First-principles data

one Cr atom on free-standing pristine monolayer 1H-WSe2 was studied in HSE06+rVV10 on r2SCAN+rVV10 geometries (remark: not checked against measurements; assumes that the spin changes freely), where its energy barrier for passing through the monolayer from the landing site equals 2.86 eV. a free-standing (100) film of 6 cation layers cut from antipolar orthorhombic (Pbca) HfO2 (indexed on a 10.0 × 5.2 × 5.0 Å cell, with 2 × (O added as a peroxide) on each face per 26 Å² cell) was studied in r2SCAN+rVV10 (remark: not checked against measurements), where its mean nearest-neighbor cation–anion distance in cation layer 1 from the face with higher E_vac equals 2.100 Å, its mean nearest-neighbor cation–anion distance in cation layer 2 from the face with higher E_vac equals 2.130 Å, its mean nearest-neighbor cation–anion distance in cation layer 3 from the face with higher E_vac equals 2.132 Å, its mean nearest-neighbor cation–anion distance in cation layer 4 from the face with higher E_vac equals 2.127 Å, its mean nearest-neighbor cation–anion distance in cation layer 5 from the face with higher E_vac equals 2.120 Å and its mean nearest-neighbor cation–anion distance in cation layer 6 from the face with higher E_vac equals 2.224 Å.